Calculated properties

crystal  system  functional  remark  result
bare monoclinic ZrO2(-111)  O atom (in C9H21O3Ti; bonded to C and Ti) of reacted Ti(OiPr)4 (split into C9H21O3Ti (on O and Zr) and C3H7O (on Zr)), coverage 0.56 per nm²  HSE06 ΔSCF on r2SCAN+rVV10 geometries  not checked against measurements; other products may be lower  O 1s core-level shift (CLS) vs. O bonded to C and Ti in gas-phase Ti(OiPr)4 0.15 eV
amorphous gallium zinc oxide with an atomic Ga:Zn ratio of 1:2  O atom (of a hydroxyl; neighbours Zn at 2.00 Å (which has 4 O), Zn at 2.05 Å (4 O), Zn at 2.34 Å (5 O); H at 0.981 Å; 0.98 Å from the defect) at interstitial H (charge +1; as a hydroxyl; nearest metals Zn at 2.3 Å, Zn at 2.4 Å, Ga at 2.6 Å, Zn at 2.7 Å and Zn at 3.1 Å)  r2SCAN ΔSCF  a learned potential made the glass; includes a lasting rearrangement of the glass; without the cell's charged background, about 0.2 eV higher per unit of positive charge  ΔBE(O 1s) relative to the O mean in the defect-free film 1.18 eV
GeO2 on (001) germanium  O atom (bonded to 2 Ge at 1.74 to 1.77 Å with an angle of 129°; 4.2 Å from the defect's centre; at the interface) at a Ge dangling bond (backed by three Ge) (charge -1; 1.1 Å into the Ge from the interface) in a stack  r2SCAN ΔSCF on HSE06 geometries  atoms' shifts narrowly missed their lab check; one small model of the interface  O 1s CLS vs. the same atom with the defect absent -0.25 eV
Al2O3-covered 4H-SiC(0001)  O atom (bonded to 4 Al at 1.88 to 2.02 Å; 4.5 Å from the defect's centre; 2.8 Å into the amorphous Al2O3 from the interface at the Si face (0001) of 4H-SiC) at interstitial H (charge +1; 1.2 Å into the amorphous Al2O3 from the interface at the Si face (0001) of 4H-SiC) in a stack  r2SCAN ΔSCF on HSE06 geometries  atoms' shifts narrowly missed their lab check; one small model of the interface  O 1s CLS vs. the same atom with the defect absent 0.28 eV
amorphous gallium zinc oxide with an atomic Ga:Zn ratio of 1:5  O atom (of a hydroxyl; neighbours Zn at 2.00 Å (which has 4 O), Zn at 2.01 Å (4 O), Zn at 2.04 Å (4 O); H at 0.975 Å; 0.98 Å from the defect) at interstitial H (charge -1; as a hydroxyl; nearest metals Zn at 2.2 Å, Zn at 2.4 Å, Zn at 2.4 Å, Zn at 2.4 Å and Zn at 2.8 Å)  LAK ΔSCF on r2SCAN geometries  a learned potential made the glass; it may ionize in a larger cell; metals trap two of the electrons, and in HSE06 such forms are almost never as stable as charge +1; includes a lasting rearrangement of the glass; without the cell's charged background, about 0.2 eV higher per unit of positive charge  ΔBE(O 1s) relative to the O mean in the defect-free film 1.88 eV
amorphous SiO2 on monolayer MoS2  O atom (bonded to 3 Si at 1.76 to 1.78 Å; 5.0 Å from the defect's centre; 5.9 Å into the amorphous SiO2 from the interface) at an O vacancy (charge +2; 2.7 Å into the amorphous SiO2 from the interface) in a stack  PBEsol ΔSCF on HSE06+D3(BJ) geometries  atoms' shifts narrowly missed their lab check; one small model of the interface; atoms move off their sites; not converged with the cell's size  O 1s CLS vs. the same atom with the defect absent 3.28 eV; O 1s ΔBE, initial-state part (with defect minus without, same atom) 3.65 eV; final-state term of ΔEB(O 1s) relative to the same atom in the defect-free model -0.37 eV
amorphous gallium zinc oxide with an atomic Ga:Zn ratio of 5:1  O atom (neighbours Ga at 1.80 Å (which has 4 O), Ga at 1.81 Å (4 O); 3.35 Å from the defect) at an O vacancy (charge 0; the missing O was bonded to 3 Ga; nearest metals Ga at 1.5 Å, Ga at 1.7 Å, Ga at 2.4 Å, Ga at 3.1 Å and Ga at 3.4 Å)  LAK ΔSCF on r2SCAN geometries  not checked against measurements; a learned potential made the glass  ΔBE(O 1s) relative to the O mean in the defect-free film -0.80 eV
amorphous In-Ga-Zn oxide (In:Ga:Zn = 2:3:1)  O atom (neighbours Ga at 1.82 Å (which has 4 O), Ga at 1.88 Å (4 O), In at 2.23 Å (6 O); 1.76 Å from the defect) at an O vacancy (charge +2; the missing O was bonded to 1 In and 2 Ga; nearest metals Ga at 1.9 Å, Ga at 2.3 Å, In at 2.5 Å, In at 3.0 Å and Ga at 3.2 Å)  LAK ΔSCF on r2SCAN geometries  not checked against measurements; a learned potential made the glass; without the cell's charged background, about 0.2 eV higher per unit of positive charge  ΔBE(O 1s) relative to the O mean in the defect-free film 0.93 eV
amorphous Ga-Zn oxide (Ga:Zn = 2:1)  O atom (neighbours Ga at 1.85 Å (which has 4 O), Ga at 1.91 Å (5 O), Ga at 2.00 Å (4 O); 2.62 Å from the defect) at interstitial H (charge -1; as H on metal; nearest metals Ga at 1.6 Å, Ga at 2.5 Å, Ga at 2.9 Å, Ga at 3.0 Å and Ga at 3.2 Å)  LAK ΔSCF on r2SCAN geometries  not checked against measurements; a learned potential made the glass; usually not the lowest form at this charge; without the cell's charged background, about 0.2 eV higher per unit of positive charge  ΔBE(O 1s) relative to the O mean in the defect-free film -0.01 eV
amorphous Al2O3 on an amorphous InGaZn4O7 substrate  O atom (bonded to 1 N at 1.33 Å and 2 Zn at 2.01 to 2.07 Å; bonded to the added N; 1.9 Å into the amorphous InGaZn4O7 from the interface) at an O vacancy with added N (charge +4; spin moment 1 μB; 1.7 Å into the amorphous InGaZn4O7 from the interface) in a stack  HSE06 ΔSCF  atoms' shifts narrowly missed their lab check; one small model of the interface; the mean of any spin-split line; includes a wider rearrangement of the stack; atoms move off their sites  ΔEB(O 1s) referenced to the average line position inside the a-InGaZn4O7 layer without the defect 2.90 eV
SiO2-covered 4H-SiC(11-20)  O atom (bonded to 1 H at 1.00 Å, 1 C at 1.49 Å and 1 Si at 1.90 Å; bonded to the added H; 0.6 Å into the amorphous SiO2 from the interface) at an O vacancy with added H (charge +1; 0.7 Å into the amorphous SiO2 from the interface) in a stack  PBEsol ΔSCF on HSE06 geometries  atoms' shifts narrowly missed their lab check; one small model of the interface; the passivant doesn't stay bonded at the defect  O 1s CLS vs. the same atom with the defect absent 2.80 eV; O 1s ΔBE, initial-state part (with defect minus without, same atom) 2.76 eV; final-state term of ΔEB(O 1s) relative to the same atom in the defect-free model 0.04 eV
interface model of orthorhombic Hf0.5Zr0.5O2(100) on a-SiO2  O atom (bonded to 2 Hf at 1.99 to 2.66 Å and 1 Zr at 2.02 Å; 2.9 Å from the defect's centre; 3.1 Å into the orthorhombic Hf0.5Zr0.5O2 from the interface) at an O vacancy (charge 0; 4.5 Å into the orthorhombic Hf0.5Zr0.5O2 from the interface) in a stack  r2SCAN ΔSCF on HSE06 geometries  atoms' shifts narrowly missed their lab check; one small model of the interface; the alloy is an ordered stand-in  O 1s core-level shift vs. the average line in pristine orthorhombic Hf0.5Zr0.5O2 -0.76 eV
amorphous In-Ga oxide (In:Ga = 1:5)  O atom (of a hydroxyl; neighbours Ga at 1.95 Å (which has 4 O), Ga at 2.24 Å (5 O), In at 2.24 Å (6 O); H at 0.995 Å; 0.99 Å from the defect) at interstitial H (charge +1; as a hydroxyl; nearest metals Ga at 2.4 Å, Ga at 2.5 Å, Ga at 2.6 Å, In at 2.8 Å and Ga at 2.8 Å)  r2SCAN ΔSCF  a learned potential made the glass; without the cell's charged background, about 0.2 eV higher per unit of positive charge  ΔBE(O 1s) relative to the O mean in the defect-free film 1.30 eV
amorphous indium gallium oxide with an atomic In:Ga ratio of 1:1  O atom (of a hydroxyl; neighbours Ga at 2.10 Å (which has 5 O), In at 2.19 Å (6 O), In at 2.28 Å (6 O); H at 0.975 Å; 0.98 Å from the defect) at interstitial H (charge +1; as a hydroxyl; nearest metals In at 2.5 Å, Ga at 2.7 Å, In at 2.7 Å, In at 2.8 Å and Ga at 2.9 Å)  LAK ΔSCF on r2SCAN geometries  a learned potential made the glass; without the cell's charged background, about 0.2 eV higher per unit of positive charge  ΔBE(O 1s) relative to the O mean in the defect-free film 1.42 eV
amorphous In-Ga-Zn oxide (In:Ga:Zn = 3:1:2)  O atom (neighbours Ga at 1.85 Å (which has 4 O), Zn at 1.92 Å (3 O), In at 2.05 Å (5 O), Zn at 2.49 Å (6 O); 2.87 Å from the defect) at an O vacancy holding one H (charge +1; as H on metal; the missing O was bonded to 1 In and 2 Zn; nearest metals Zn at 1.9 Å, Zn at 2.0 Å, In at 2.1 Å, In at 3.3 Å and Ga at 3.4 Å)  HSE06 ΔSCF on r2SCAN geometries  not checked against measurements; a learned potential made the glass; without the cell's charged background, about 0.2 eV higher per unit of positive charge  ΔBE(O 1s) relative to the O mean in the defect-free film 0.59 eV
monoclinic HfO2(010) between W(110) electrodes with 5.6 more O per nm²  O atom (bonded to 3 Hf at 2.04 to 2.09 Å; 3.0 Å from the defect's centre; 4.4 Å into the monoclinic HfO2(010) from the electrode's outer plane) at Si on Hf's site (2.0 Å into the monoclinic HfO2(010) from the electrode's outer plane) in a stack  PBEsol ΔSCF on r2SCAN geometries  atoms' shifts narrowly missed their lab check; one small model of the interface; includes a wider rearrangement of the stack  O 1s CLS vs. the same atom with the defect absent -0.65 eV; O 1s ΔBE, initial-state part (with defect minus without, same atom) -0.70 eV; final-state term of ΔEB(O 1s) relative to the same atom in the defect-free model 0.05 eV
m-phase HfO2(010) film between TiN(001) contacts with 3.7 added oxygen atoms per square nanometer  O atom (bonded to 2 Hf at 1.97 to 2.12 Å and 1 La at 2.25 Å; bonded to the added La; 4.4 Å into the monoclinic HfO2(010) from the electrode's outer plane) at La on Hf's site (2.8 Å into the monoclinic HfO2(010) from the electrode's outer plane) in a stack  PBEsol ΔSCF on r2SCAN geometries  atoms' shifts narrowly missed their lab check; one small model of the interface; the shift's zero is unsure by a few tenths of an eV  O 1s core-level shift relative to the mean binding energy 3 to 5.5 Å from the metal in defect-free monoclinic HfO2(010) -0.75 eV; O 1s initial-state BE shift relative to the average for atoms between 3 and 5.5 Å from the metal in pristine monoclinic HfO2(010) -0.73 eV; screening part of the O 1s XPS chemical shift, measured from the mean line position 3–5.5 Å away from the metal in (010)-oriented monoclinic HfO2 with the defect absent -0.02 eV
amorphous indium zinc oxide with an atomic In:Zn ratio of 1:3  O atom (neighbours In at 2.11 Å (which has 5 O), In at 2.12 Å (6 O), In at 2.13 Å (3 O); 2.67 Å from the defect) at an O vacancy holding one H (charge -1; as H on metal; the missing O was bonded to 2 In and 2 Zn; nearest metals Zn at 2.1 Å, In at 2.2 Å, In at 2.3 Å, Zn at 2.8 Å and Zn at 3.0 Å)  LAK ΔSCF on r2SCAN geometries  not checked against measurements; a learned potential made the glass; it may ionize in a larger cell; metals trap two of the electrons, and in HSE06 such forms are almost never as stable as charge +1; without the cell's charged background, about 0.2 eV higher per unit of positive charge  ΔBE(O 1s) relative to the O mean in the defect-free film -0.27 eV
OH-terminated amorphous HfO2 (6.7 OH nm⁻²)  O atom (bonded to S, and to Hf of the surface) of intact adsorbed SOCl2, at a coverage of 0.84/nm²  PBEsol ΔSCF on r2SCAN+rVV10 geometries  not checked against measurements; one small patch, and a learned potential made the glass; at best metastable, as a reacted form is lower  O 1s XPS chemical shift referenced to the O atom bonded to S in the free SOCl2 molecule -1.77 eV
(101) surface of α-cristobalite SiO2 with a single-silanol density of 4.9 nm⁻²  O atom (in a molecule with no bond to the surface; bonded to C and Sb; accepting an H bond from O; one of 3 alike) of intact adsorbed Sb(OEt)3, at a coverage of 0.61/nm²  HSE06 ΔSCF on r2SCAN+rVV10 geometries  not checked against measurements; less sure, as electrons probably drifted into a level that the hole pulls down  core-level O 1s binding-energy shift (relative to O bonded to C and Sb in gaseous Sb(OEt)3) 0.12 eV
SiO2 on Si(001)  O atom (bonded to 2 Si at 1.64 to 1.66 Å with an angle of 144°; 3.7 Å from the defect's centre; 0.4 Å into the Si from the interface) at a Si dangling bond (backed by three Si, a model of the Pb1 centre) with added S (charge +1; at the interface) in a stack  r2SCAN ΔSCF on HSE06 geometries  atoms' shifts narrowly missed their lab check; one small model of the interface  O 1s CLS vs. the same atom with the defect absent 0.33 eV
amorphous Ga2O3  O atom (neighbours Ga at 1.80 Å (which has 4 O), Ga at 1.84 Å (4 O), Ga at 2.10 Å (5 O); 2.5 Å from the defect) at an O vacancy (charge 0; the missing O was bonded to 4 Ga; nearest metals Ga at 1.2 Å, Ga at 1.7 Å, Ga at 2.2 Å, Ga at 2.5 Å and Ga at 3.5 Å)  r2SCAN ΔSCF  not checked against measurements; a learned potential made the glass  ΔBE(O 1s) relative to the O mean in the defect-free film -0.10 eV
amorphous indium gallium oxide with an atomic In:Ga ratio of 3:1  O atom (neighbours Ga at 1.86 Å (which has 4 O), In at 2.07 Å (6 O), In at 2.09 Å (6 O); 2.92 Å from the defect) at an O vacancy (charge +2; the missing O was bonded to 4 In; nearest metals In at 2.5 Å, In at 2.6 Å, In at 2.7 Å, In at 2.8 Å and Ga at 2.9 Å)  LAK ΔSCF on r2SCAN geometries  not checked against measurements; a learned potential made the glass; without the cell's charged background, about 0.2 eV higher per unit of positive charge  ΔBE(O 1s) relative to the O mean in the defect-free film -0.11 eV
amorphous indium zinc oxide with an atomic In:Zn ratio of 2:1  O atom (neighbours In at 2.04 Å (which has 4 O), In at 2.11 Å (6 O), In at 2.20 Å (5 O); 2.5 Å from the defect) at interstitial H (charge -1; as H on metal; nearest metals In at 1.8 Å, In at 1.8 Å, In at 3.2 Å, In at 3.5 Å and In at 3.6 Å)  LAK ΔSCF on r2SCAN geometries  not checked against measurements; a learned potential made the glass; usually not the lowest form at this charge; includes a lasting rearrangement of the glass; without the cell's charged background, about 0.2 eV higher per unit of positive charge  ΔBE(O 1s) relative to the O mean in the defect-free film -0.54 eV